Relaxed structures from a DFT study of an O vacancy near the interface of amorphous Al2O3 on monolayer WSe2

They can include metastable forms and reference structures, such as a clean host or a free molecule. Learned potentials proposed many of the starting structures, and made any amorphous part.

A periodic cell (Al64H8O99Se32W16, charge +1, net moment 1 μB), relaxed in r2SCAN+rVV10:
219
Lattice="13.1978 0 0 0 11.4296 0 0 0 19.3007" pbc="T T T"
Se 4.246 1.078 1.523
Se 7.561 1.083 1.53
Se 2.592 3.922 1.536
Se 5.902 3.923 1.535
Se 0.94 6.787 1.55
Se 4.255 6.765 1.503
Se 7.566 6.776 1.525
Se 2.592 9.648 1.511
Se 5.905 9.647 1.498
Se 9.21 9.649 1.534
Se 12.491 9.661 1.545
Se 0.959 1.065 1.571
Se 10.846 1.075 1.573
Se 9.191 3.944 1.577
Se 12.488 3.96 1.601
Se 10.85 6.803 1.572
W 2.614 0.116 3.2
W 5.899 0.123 3.179
W 9.19 0.118 3.214
W 12.501 0.123 3.232
W 0.961 2.979 3.232
W 4.246 2.978 3.203
W 7.543 2.977 3.217
W 10.835 2.98 3.238
W 2.617 5.826 3.193
W 5.904 5.834 3.191
W 9.198 5.845 3.23
W 12.49 5.852 3.243
W 0.952 8.705 3.196
W 4.254 8.678 3.155
W 7.547 8.688 3.178
W 10.85 8.702 3.224
Se 0.975 6.795 4.85
Se 4.262 6.789 4.845
Se 2.63 9.626 4.837
Se 5.881 9.64 4.82
Se 0.969 1.067 4.883
Se 4.261 1.069 4.864
Se 7.534 1.065 4.873
Se 10.828 1.071 4.893
Se 2.612 3.934 4.887
Se 5.889 3.937 4.873
Se 9.181 3.928 4.896
Se 12.5 3.931 4.905
Se 7.534 6.802 4.87
Se 10.841 6.806 4.907
Se 9.174 9.635 4.864
Se 12.508 9.648 4.886
H 1.228 7.383 7.028
H 1.775 10.808 6.986
H 9.502 6.084 7.404
O 12.378 0.531 7.699
H 7.299 8.382 7.794
O 6.863 9.259 7.823
O 1.479 10.405 7.81
O 1.403 2.322 7.946
O 9.375 5.29 7.93
O 9.587 10.733 7.921
O 1.141 7.502 7.995
O 4.096 7.46 8.12
O 6.78 6.073 8.165
Al 10.677 0.878 8.273
O 6.978 3.329 8.308
O 6.809 0.589 8.382
O 4.286 1.893 8.399
O 11.379 2.776 8.4
O 11.974 5.744 8.388
O 11.972 8.93 8.351
Al 13.011 2.068 8.485
Al 5.172 8.865 8.521
Al 12.962 10.47 8.52
Al 7.88 10.652 8.451
O 4.283 4.713 8.56
O 4.26 10.34 8.593
Al 5.291 3.306 8.731
Al 12.667 7.263 8.716
Al 7.847 4.881 8.826
Al 10.765 4.531 8.873
Al 5.265 6.266 8.912
Al 5.122 0.427 8.988
Al 2.579 7.286 9.025
Al 2.607 1.997 9.096
Al 8.073 2.163 9.086
Al 10.48 9.629 9.082
Al 2.392 10.264 9.378
O 9.2 3.559 9.539
O 11.331 11.12 9.698
O 5.833 7.968 9.834
O 9.68 8.303 9.846
O 2.218 5.823 9.901
O 2.645 0.454 10.023
O 0.648 10.032 9.998
O 2.823 8.649 10.18
O 8.188 10.43 10.172
O 13.137 1.715 10.263
Al 3.522 4.601 10.251
O 2.439 3.149 10.466
O 5.216 3.344 10.547
O 13.144 7.345 10.46
O 10.518 5.41 10.642
O 5.07 0.579 10.724
O 7.671 1.687 10.705
O 7.519 4.948 10.663
O 4.852 5.875 10.677
Al 0.889 5.925 11.137
Al 11.918 0.688 11.199
Al 8.434 8.905 11.154
Al 9.118 4.327 11.277
O 13.168 4.383 11.261
Al 10.623 7.199 11.262
Al 13.09 9.177 11.375
Al 8.47 0.227 11.524
Al 0.875 2.749 11.525
Al 5.66 7.577 11.514
Al 6.063 1.762 11.629
Al 5.958 4.678 11.627
Al 3.469 0.552 11.667
O 10.169 0.846 11.69
O 11.368 8.812 11.722
O 8.991 7.376 11.927
Al 2.919 8.62 11.989
O 6.803 8.849 12.046
O 10.365 3.385 12.166
Al 11.635 4.643 12.182
O 12.596 10.777 12.254
O 3.541 10.298 12.397
O 1.901 6.14 12.507
O 1.232 8.794 12.527
O 8.984 10.024 12.509
O 6.969 0.367 12.614
O 1.819 0.956 12.553
O 11.569 6.402 12.645
O 4.286 7.724 12.637
O 12.483 1.777 12.681
O 6.543 3.24 12.689
O 6.364 6.288 12.661
O 4.272 1.817 12.799
O 4.433 4.711 13.042
O 1.729 3.401 13.083
O 8.676 5.041 13.126
Al 10.734 9.929 13.098
Al 10.51 1.839 13.25
Al 8.034 6.681 13.153
Al 0.269 0.44 13.5
Al 7.245 9.582 13.639
Al 2.549 5.057 13.73
O 8.663 2.131 13.786
O 12.149 4.225 13.836
Al 4.92 6.409 13.826
Al 2.692 1.902 13.905
Al 5.16 3.172 13.955
Al 7.97 3.737 14.045
O 10.728 0.002 14.077
Al 3.87 10.309 14.14
Al 7.448 0.938 14.2
Al 11.716 6.99 14.288
Al 1.099 8.89 14.278
Al 0.412 3.485 14.389
O 7.816 7.956 14.356
O 10.879 8.61 14.386
O 5.499 9.878 14.634
O 0.427 10.473 14.713
O 3.481 6.144 14.845
O 2.797 9.033 14.842
O 7.847 10.785 14.819
O 3.269 0.394 14.872
O 0.884 1.799 14.87
O 6.48 4.263 14.9
O 0.124 7.568 14.941
O 6.074 1.752 14.969
O 10.905 2.252 15.002
O 3.606 3.137 14.967
O 1.34 4.839 15.063
Al 11.137 3.989 15.321
O 10.987 5.86 15.466
O 5.757 6.903 15.476
Al 10.568 0.58 15.76
O 9.235 4.091 15.808
Al 7.473 7.572 16.1
Al 10.482 8.884 16.134
O 12.717 3.547 16.25
O 8.854 1.132 16.387
Al 4.307 6.373 16.363
Al 5.686 10.077 16.422
O 12.181 0.459 16.549
O 9.324 7.645 16.532
Al 0.124 10.505 16.544
Al 3.14 0.453 16.648
Al 6.526 4.638 16.608
O 9.853 10.418 16.577
Al 8.155 10.832 16.57
Al 5.998 1.695 16.74
Al 0.228 1.792 16.674
Al 3.533 3.413 16.729
Al 0.803 4.746 16.731
Al 9.549 5.878 16.654
Al 2.946 8.895 16.666
Al 0.105 7.738 16.773
O 7.102 9.147 16.843
O 7.684 5.914 16.905
O 12.074 9.003 16.887
Al 8.862 2.752 16.987
O 4.75 4.736 17.019
O 1.263 9.098 17.013
O 3.989 10.317 16.969
O 6.513 0.079 17.113
O 1.44 0.425 17.086
O 4.247 1.806 17.181
O 7.067 3.042 17.293
O 1.928 3.531 17.356
O 3.648 7.539 17.383
O 0.269 6.197 17.479
O 10.17 2.808 18.136
O 10.395 5.387 18.117
H 11.308 5.704 18.161
H 11.72 2.291 18.325
H 10.353 3.767 18.327
O 12.716 2.103 18.406
H 13.088 2.838 18.917

A periodic cell (Al64H8O99Se32W16, charge +2), relaxed in r2SCAN+rVV10:
219
Lattice="13.1978 0 0 0 11.4296 0 0 0 19.3007" pbc="T T T"
Se 4.202 6.721 1.524
Se 2.538 9.607 1.536
Se 5.856 9.606 1.536
Se 0.9 1.019 1.608
Se 4.196 1.031 1.555
Se 7.511 1.036 1.581
Se 2.536 3.875 1.562
Se 5.854 3.877 1.568
Se 9.143 3.901 1.614
Se 12.429 3.919 1.638
Se 0.884 6.747 1.572
Se 7.514 6.74 1.559
Se 10.793 6.77 1.606
Se 9.155 9.618 1.586
Se 12.434 9.629 1.586
Se 10.792 1.039 1.657
W 2.563 0.071 3.232
W 5.842 0.079 3.222
W 4.191 2.934 3.232
W 2.562 5.784 3.215
W 5.849 5.794 3.219
W 4.197 8.631 3.182
W 7.493 8.646 3.223
W 0.9 8.662 3.224
W 9.118 0.07 3.281
W 12.467 0.075 3.29
W 0.907 2.938 3.265
W 7.492 2.935 3.259
W 10.784 2.968 3.296
W 9.142 5.807 3.266
W 12.44 5.817 3.274
W 10.798 8.667 3.268
Se 0.938 1.032 4.92
Se 4.202 1.03 4.898
Se 7.461 1.029 4.926
Se 10.77 1.044 4.943
Se 2.561 3.897 4.914
Se 5.828 3.899 4.903
Se 9.116 3.903 4.942
Se 12.465 3.91 4.945
Se 4.203 6.743 4.87
Se 0.928 6.753 4.878
Se 7.473 6.757 4.904
Se 10.79 6.765 4.941
Se 2.578 9.578 4.867
Se 5.813 9.588 4.857
Se 9.119 9.58 4.922
Se 12.469 9.593 4.928
H 1.219 7.502 7.046
H 1.783 10.957 7.06
H 9.472 6.104 7.415
Al 10.845 1.018 7.518
O 12.496 0.463 7.666
H 7.386 8.585 7.728
O 6.932 9.446 7.809
O 1.544 10.428 7.829
O 1.395 2.319 7.934
O 9.329 5.294 7.915
O 1.128 7.529 8.016
O 9.654 11.119 7.973
O 11.343 2.695 8.116
O 6.75 6.132 8.095
O 4.112 7.582 8.074
O 6.884 3.418 8.315
O 11.948 5.715 8.286
O 11.973 8.935 8.258
O 4.273 1.959 8.392
O 6.901 0.776 8.476
Al 13.012 2.04 8.483
O 4.199 4.856 8.488
Al 5.226 8.955 8.498
Al 7.94 10.803 8.486
O 4.342 10.442 8.59
Al 13.021 10.422 8.594
Al 5.181 3.442 8.68
Al 12.616 7.25 8.665
Al 10.731 4.54 8.814
Al 7.787 4.949 8.778
Al 5.248 6.362 8.859
Al 5.144 0.538 9.023
Al 2.605 7.345 9.003
Al 2.592 2.039 9.108
Al 10.566 9.752 9.084
Al 7.837 2.283 9.253
Al 2.474 10.287 9.384
O 9.209 3.437 9.46
O 5.911 8.032 9.772
O 9.764 8.407 9.819
O 11.615 10.938 9.802
O 2.189 5.909 9.902
O 2.682 0.492 10.028
O 0.78 9.918 10.001
O 13.113 1.781 10.244
Al 3.503 4.68 10.241
O 2.949 8.676 10.173
O 8.268 10.487 10.168
O 2.396 3.215 10.441
O 12.947 7.286 10.447
O 5.075 3.514 10.474
O 7.53 4.902 10.6
O 10.516 5.388 10.572
O 4.854 5.991 10.629
O 5.117 0.621 10.758
O 7.68 1.688 10.845
Al 0.85 5.962 11.127
Al 8.484 8.912 11.118
Al 11.97 0.667 11.178
Al 10.741 7.224 11.238
Al 9.138 4.327 11.251
O 13.162 4.406 11.259
Al 13.105 9.267 11.411
Al 0.873 2.798 11.524
Al 5.673 7.597 11.453
Al 8.541 0.22 11.591
Al 5.928 4.696 11.592
Al 3.484 0.577 11.68
O 10.233 0.829 11.671
Al 6.112 1.624 11.842
O 9.05 7.369 11.848
O 11.422 8.83 11.857
Al 2.951 8.645 11.98
O 6.842 8.85 12
O 10.392 3.379 12.12
Al 11.644 4.637 12.189
O 12.755 10.846 12.232
O 3.562 10.324 12.396
O 1.883 6.146 12.488
O 1.258 8.771 12.512
O 9.004 10.008 12.502
O 1.875 0.993 12.559
O 6.387 6.294 12.601
O 4.324 7.756 12.622
O 7.045 0.289 12.738
O 12.523 1.807 12.684
O 6.529 3.246 12.65
O 11.543 6.378 12.663
O 4.341 1.803 12.821
O 4.448 4.737 13.013
O 1.75 3.423 13.083
O 8.685 5.035 13.054
Al 8.064 6.694 13.079
Al 10.564 1.853 13.215
Al 10.682 9.866 13.18
Al 0.329 0.464 13.5
Al 7.235 9.6 13.605
O 8.702 2.138 13.697
Al 2.548 5.084 13.714
O 12.154 4.219 13.842
Al 4.942 6.433 13.79
Al 2.724 1.92 13.921
Al 5.192 3.204 13.954
Al 7.992 3.736 13.996
Al 3.882 10.316 14.142
O 10.744 11.402 14.074
Al 11.7 6.987 14.305
O 7.836 7.938 14.316
Al 1.109 8.886 14.265
Al 7.615 0.916 14.353
Al 0.43 3.49 14.386
O 10.841 8.588 14.463
O 5.511 9.877 14.628
O 0.454 10.477 14.712
O 3.495 6.165 14.812
O 2.809 9.035 14.831
O 7.907 10.683 14.843
O 3.29 0.403 14.877
O 0.924 1.811 14.875
O 6.506 4.265 14.868
O 0.114 7.577 14.938
O 6.147 1.746 14.963
O 10.919 2.238 14.988
O 3.646 3.146 14.963
O 1.354 4.847 15.064
Al 11.146 3.978 15.325
O 5.774 6.902 15.443
O 10.987 5.847 15.484
Al 10.596 0.575 15.743
O 9.231 4.071 15.759
Al 7.483 7.558 16.062
O 8.771 1.132 16.195
Al 10.484 8.897 16.21
O 12.727 3.542 16.256
Al 4.324 6.374 16.331
Al 5.69 10.054 16.417
O 12.206 0.467 16.538
Al 0.15 10.508 16.541
Al 6.536 4.628 16.581
O 9.327 7.648 16.575
Al 8.152 10.764 16.588
Al 3.156 0.445 16.652
Al 6.008 1.675 16.726
Al 0.261 1.799 16.68
Al 3.55 3.409 16.725
Al 0.815 4.745 16.729
Al 9.548 5.871 16.659
Al 2.959 8.885 16.653
O 9.873 10.457 16.661
Al 0.116 7.739 16.773
O 7.1 9.116 16.849
Al 8.838 2.727 16.911
O 7.692 5.903 16.875
O 12.092 9.012 16.918
O 4.763 4.737 16.995
O 1.28 9.092 17.007
O 3.999 10.309 16.966
O 6.528 0.057 17.115
O 1.458 0.423 17.095
O 4.263 1.8 17.177
O 7.068 3.032 17.277
O 1.934 3.509 17.341
O 3.675 7.534 17.365
O 0.287 6.197 17.48
O 10.121 2.694 18.086
O 10.363 5.299 18.114
H 11.272 5.618 18.188
H 11.725 2.214 18.318
H 10.308 3.645 18.306
O 12.721 2.084 18.416
H 13.043 2.846 18.921

A periodic cell (Al64H8O99Se32W16, charge +2), relaxed in r2SCAN+rVV10:
219
Lattice="13.1978 0 0 0 11.4296 0 0 0 19.3007" pbc="T T T"
Se 4.218 1.082 1.505
Se 7.531 1.077 1.504
Se 2.56 3.933 1.515
Se 5.864 3.935 1.503
Se 9.16 3.95 1.546
Se 0.914 6.802 1.534
Se 4.225 6.782 1.486
Se 7.536 6.793 1.503
Se 2.568 9.659 1.505
Se 5.879 9.653 1.488
Se 9.182 9.661 1.523
Se 12.466 9.675 1.534
Se 0.933 1.073 1.556
Se 10.825 1.078 1.557
Se 12.459 3.974 1.585
Se 10.825 6.825 1.558
W 4.233 8.688 3.15
W 2.587 0.132 3.188
W 5.872 0.129 3.166
W 9.163 0.13 3.2
W 12.479 0.136 3.223
W 0.931 2.989 3.214
W 4.215 2.986 3.178
W 7.503 2.975 3.176
W 10.809 2.986 3.212
W 2.59 5.837 3.175
W 5.875 5.845 3.166
W 9.166 5.853 3.199
W 12.466 5.862 3.225
W 0.923 8.715 3.185
W 7.52 8.701 3.17
W 10.823 8.723 3.213
Se 4.236 1.082 4.847
Se 5.86 3.942 4.84
Se 9.132 3.919 4.839
Se 0.95 6.802 4.833
Se 4.237 6.794 4.828
Se 7.506 6.806 4.844
Se 2.603 9.642 4.822
Se 5.861 9.652 4.822
Se 0.947 1.084 4.873
Se 7.502 1.079 4.853
Se 10.803 1.085 4.88
Se 2.584 3.943 4.865
Se 12.468 3.94 4.885
Se 10.814 6.819 4.872
Se 9.147 9.653 4.859
Se 12.485 9.663 4.876
H 9.907 5.901 6.882
H 1.132 7.381 6.984
H 1.928 10.469 6.973
O 9.594 5.256 7.529
O 12.477 0.522 7.696
H 7.404 8.304 7.933
O 1.551 10.327 7.85
O 1.395 2.399 7.966
O 1.088 7.54 7.952
O 6.931 9.158 7.964
O 9.543 11.012 7.965
Al 8.002 4.801 8.119
O 6.844 6.045 8.144
O 4.138 7.309 8.133
O 6.984 3.322 8.19
O 6.509 0.361 8.304
Al 10.809 0.874 8.255
O 12.017 5.739 8.343
O 11.917 8.997 8.312
O 4.181 1.724 8.385
O 11.294 2.676 8.435
O 4.302 4.527 8.449
Al 13.021 2.091 8.498
Al 13.033 10.43 8.467
Al 7.808 10.739 8.492
Al 5.276 3.08 8.561
Al 5.225 8.716 8.569
Al 12.604 7.31 8.683
O 4.184 10.104 8.723
Al 10.762 4.601 8.839
Al 5.31 6.094 8.941
Al 2.559 7.242 8.922
Al 4.972 0.251 9.056
Al 2.55 1.88 9.103
Al 10.443 9.756 9.103
O 9.123 3.875 9.41
Al 2.399 10.115 9.467
O 2.065 5.768 9.728
O 11.336 11.204 9.71
Al 7.537 3.069 9.914
O 5.795 7.734 9.897
O 9.803 8.349 9.879
O 2.637 0.353 10.041
Al 3.331 4.571 9.982
O 0.624 9.994 9.996
O 2.706 8.445 10.232
O 8.34 10.433 10.162
O 13.171 1.762 10.266
O 5.628 3.005 10.371
O 2.492 3.084 10.45
O 12.984 7.336 10.455
O 4.726 5.536 10.611
O 10.603 5.518 10.611
O 7.734 1.591 10.743
O 5.05 0.382 10.802
O 7.467 4.618 10.893
Al 0.844 5.975 11.061
Al 11.953 0.748 11.213
Al 8.544 8.917 11.169
O 0.029 4.416 11.296
Al 9.197 4.607 11.346
Al 10.766 7.276 11.268
Al 13.083 9.284 11.441
Al 8.57 0.224 11.549
Al 0.917 2.732 11.567
Al 5.725 7.698 11.608
Al 3.437 0.423 11.707
O 10.229 0.905 11.732
Al 6.059 1.562 11.681
Al 5.822 4.55 11.681
O 11.394 8.891 11.836
O 9.047 7.343 11.898
O 6.88 8.928 12.01
O 10.38 3.485 12.108
Al 2.756 8.188 12.053
Al 11.7 4.684 12.212
O 12.682 10.88 12.245
O 2.037 6.318 12.343
O 3.427 10.177 12.402
O 1.812 1.023 12.539
O 9.043 10.039 12.53
O 6.395 6.303 12.6
O 1.141 8.755 12.586
O 7.051 0.285 12.696
O 12.519 1.866 12.686
O 6.493 3.121 12.731
O 11.62 6.439 12.686
O 4.336 7.68 12.673
O 4.291 1.747 12.796
O 1.772 3.481 13.067
O 4.479 4.663 13.059
Al 10.542 1.932 13.248
O 8.709 5.101 13.184
Al 8.055 6.735 13.164
Al 10.728 9.94 13.202
Al 0.272 0.501 13.535
Al 7.243 9.684 13.626
O 8.699 2.177 13.75
Al 2.574 5.111 13.667
Al 5.003 6.364 13.836
Al 2.715 1.889 13.912
Al 7.895 3.731 13.912
O 12.157 4.25 13.854
Al 5.172 3.086 14.005
O 10.785 0.03 14.113
Al 3.848 10.24 14.105
Al 7.556 0.954 14.285
Al 11.733 7.032 14.341
O 7.809 8.009 14.341
Al 1.079 8.947 14.328
Al 0.437 3.53 14.393
O 10.879 8.636 14.465
O 5.511 9.896 14.606
O 0.431 10.532 14.745
O 3.521 6.138 14.8
O 3.268 0.354 14.851
O 0.929 1.846 14.859
O 6.495 4.263 14.883
O 2.787 8.996 14.868
O 7.9 10.773 14.866
O 6.121 1.731 15.006
O 10.928 2.295 15
O 3.627 3.091 14.978
O 1.352 4.926 15.008
O 0.13 7.613 14.997
Al 11.154 4.031 15.361
O 11.031 5.901 15.512
O 5.786 6.886 15.469
Al 10.61 0.632 15.784
O 9.323 4.136 15.909
Al 7.504 7.59 16.099
O 12.762 3.594 16.235
Al 10.501 8.923 16.218
O 8.841 1.176 16.316
Al 4.318 6.366 16.343
Al 5.712 10.094 16.4
Al 3.177 0.442 16.631
O 12.225 0.535 16.574
Al 6.556 4.652 16.595
O 9.342 7.669 16.566
Al 0.153 10.567 16.588
Al 8.181 10.838 16.614
Al 0.305 1.864 16.703
Al 3.561 3.397 16.733
Al 0.84 4.805 16.698
Al 9.579 5.889 16.699
Al 2.961 8.894 16.687
O 9.889 10.476 16.652
Al 6.035 1.698 16.78
Al 0.129 7.787 16.826
O 7.111 9.153 16.848
O 7.702 5.935 16.902
Al 8.889 2.778 16.998
O 4.766 4.729 16.993
O 12.099 9.054 16.95
O 1.287 9.151 17.049
O 4.02 10.309 16.963
O 6.543 0.08 17.144
O 1.484 0.468 17.093
O 4.276 1.797 17.188
O 7.091 3.063 17.302
O 1.927 3.524 17.29
O 3.637 7.509 17.37
O 0.334 6.234 17.498
O 10.191 2.764 18.162
O 10.421 5.389 18.166
H 11.324 5.723 18.238
H 11.762 2.293 18.333
O 12.765 2.168 18.415
H 10.379 3.721 18.356
H 13.09 2.928 18.922

A periodic cell (Al64H8O99Se32W16), relaxed in r2SCAN+rVV10:
219
Lattice="13.1978 0 0 0 11.4296 0 0 0 19.3007" pbc="T T T"
Se 3.867 6.691 1.54
Se 5.52 9.574 1.537
Se 0.588 0.977 1.619
Se 3.863 0.997 1.566
Se 7.178 1.007 1.561
Se 10.479 1.004 1.595
Se 2.209 3.845 1.574
Se 5.519 3.845 1.566
Se 8.819 3.867 1.594
Se 12.109 3.882 1.632
Se 0.555 6.712 1.584
Se 7.179 6.702 1.553
Se 10.468 6.736 1.607
Se 2.213 9.571 1.554
Se 8.83 9.577 1.562
Se 12.115 9.582 1.579
W 2.239 0.032 3.25
W 5.522 0.048 3.22
W 8.815 0.049 3.238
W 3.866 2.9 3.24
W 7.169 2.904 3.242
W 2.226 5.752 3.228
W 5.52 5.758 3.222
W 0.572 8.623 3.236
W 3.873 8.602 3.197
W 7.164 8.615 3.208
W 12.122 0.043 3.264
W 0.578 2.904 3.268
W 10.46 2.908 3.266
W 8.816 5.77 3.254
W 12.11 5.777 3.276
W 10.47 8.633 3.254
Se 0.586 0.991 4.914
Se 3.885 0.994 4.908
Se 7.161 0.998 4.902
Se 10.456 0.996 4.92
Se 2.229 3.86 4.921
Se 5.517 3.859 4.904
Se 8.803 3.86 4.924
Se 12.116 3.86 4.939
Se 0.586 6.716 4.901
Se 3.874 6.708 4.879
Se 7.154 6.727 4.894
Se 10.457 6.735 4.93
Se 2.248 9.541 4.886
Se 5.507 9.562 4.867
Se 8.791 9.566 4.887
Se 12.127 9.573 4.921
H 1.407 7.679 7.022
H 1.641 11.417 7.255
H 9.54 6.24 7.415
O 12.229 0.675 7.745
H 7.299 8.127 7.839
O 6.926 9.038 7.793
O 1.435 10.652 7.816
O 1.448 2.128 7.914
O 9.472 5.432 7.929
O 9.599 10.465 7.862
O 1.327 7.715 7.989
O 4.197 7.391 8.108
O 6.67 0.241 8.223
Al 10.467 0.659 8.216
O 6.886 6.068 8.181
O 7.193 3.268 8.301
O 11.999 6.132 8.302
O 12.099 9.057 8.302
O 4.367 1.853 8.382
O 11.81 3.379 8.367
Al 7.884 10.492 8.417
Al 13.004 2.191 8.462
O 4.444 4.62 8.517
Al 5.231 8.825 8.498
O 4.208 10.242 8.569
Al 12.949 10.652 8.599
Al 5.483 3.206 8.695
Al 12.854 7.493 8.711
Al 10.968 4.818 8.83
Al 7.986 4.879 8.814
Al 5.357 6.21 8.904
Al 5.11 0.321 8.953
Al 8.53 2.231 9.028
Al 2.7 7.3 9.033
Al 2.682 1.952 9.063
Al 10.56 9.533 9.054
Al 2.411 10.263 9.344
O 9.397 3.715 9.533
O 11.347 11.044 9.717
O 2.292 5.797 9.811
O 5.856 7.958 9.861
O 9.816 8.24 9.895
O 2.747 0.433 10.026
O 0.703 10.064 10.008
Al 3.589 4.565 10.144
O 8.286 10.368 10.148
O 13.176 1.707 10.234
O 2.878 8.642 10.198
O 2.511 3.134 10.405
O 7.826 1.65 10.543
O 5.397 3.263 10.508
O 0.127 7.417 10.459
O 4.904 5.798 10.644
O 5.166 0.547 10.698
O 7.628 4.965 10.662
O 10.689 5.499 10.658
Al 1.008 5.948 11.1
Al 11.974 0.697 11.174
Al 9.273 4.411 11.236
Al 8.573 8.897 11.175
O 0.088 4.415 11.257
Al 10.753 7.232 11.291
Al 8.591 0.222 11.437
Al 0.005 9.196 11.394
Al 6.24 1.764 11.46
Al 0.93 2.748 11.495
Al 5.775 7.62 11.539
Al 6.046 4.665 11.572
Al 3.579 0.542 11.659
O 10.257 0.885 11.698
O 11.495 8.821 11.754
O 9.124 7.387 11.983
Al 3.016 8.611 11.993
O 6.934 8.859 12.064
O 10.471 3.435 12.155
Al 11.759 4.681 12.179
O 12.667 10.803 12.262
O 2.052 6.164 12.449
O 3.658 10.291 12.4
O 7.108 0.42 12.526
O 1.902 0.935 12.549
O 9.114 10.041 12.504
O 6.647 3.218 12.633
O 6.469 6.294 12.632
O 4.396 7.723 12.643
O 1.34 8.831 12.552
O 12.587 1.813 12.661
O 11.724 6.435 12.665
O 4.323 1.822 12.79
O 1.821 3.405 13.047
O 4.55 4.694 13.019
O 8.781 5.053 13.133
Al 10.867 9.962 13.104
Al 10.615 1.887 13.244
Al 8.133 6.683 13.168
Al 0.352 0.463 13.49
Al 2.661 5.06 13.686
Al 7.393 9.579 13.652
O 8.769 2.16 13.804
O 12.247 4.246 13.833
Al 5.037 6.385 13.807
Al 2.77 1.897 13.886
Al 5.225 3.13 13.893
Al 7.972 3.715 13.881
O 10.854 0.037 14.08
Al 7.54 0.955 14.126
Al 3.991 10.323 14.134
Al 11.854 7.029 14.3
Al 1.22 8.936 14.295
Al 0.513 3.501 14.362
O 7.94 7.965 14.371
O 11.011 8.644 14.401
O 5.625 9.899 14.628
O 0.532 10.509 14.725
O 3.597 6.135 14.823
O 2.921 9.053 14.85
O 7.966 10.832 14.793
O 3.373 0.399 14.87
O 0.986 1.821 14.861
O 6.172 1.75 14.922
O 3.698 3.138 14.942
O 6.584 4.26 14.851
O 11.025 2.285 14.996
O 1.444 4.864 15.017
O 0.261 7.607 14.955
Al 11.254 4.027 15.336
O 11.151 5.915 15.494
O 5.884 6.89 15.455
Al 10.694 0.617 15.76
O 9.466 4.146 15.948
Al 7.609 7.584 16.114
Al 10.61 8.9 16.146
O 12.842 3.581 16.242
Al 4.427 6.381 16.338
O 9.013 1.165 16.436
Al 5.811 10.103 16.414
Al 3.262 0.477 16.643
O 12.3 0.499 16.569
Al 6.657 4.66 16.555
O 9.453 7.663 16.556
O 9.974 10.435 16.554
Al 0.245 10.545 16.555
Al 8.286 10.881 16.55
Al 6.126 1.724 16.699
Al 0.347 1.837 16.676
Al 3.659 3.429 16.698
Al 0.934 4.779 16.694
Al 9.706 5.892 16.693
Al 3.074 8.92 16.668
Al 0.239 7.772 16.781
O 7.225 9.171 16.828
O 7.809 5.93 16.897
O 12.202 9.032 16.906
Al 9.011 2.79 17.032
O 4.878 4.745 16.986
O 1.393 9.139 17.02
O 4.117 10.342 16.973
O 6.641 0.111 17.086
O 1.562 0.468 17.092
O 4.378 1.828 17.159
O 7.193 3.066 17.253
O 2.054 3.559 17.322
O 3.783 7.556 17.36
O 0.445 6.23 17.471
O 10.272 2.839 18.245
O 10.546 5.445 18.177
H 11.453 5.768 18.241
H 11.828 2.365 18.35
O 12.831 2.184 18.403
H 10.46 3.801 18.411
H 0.02 2.909 18.913
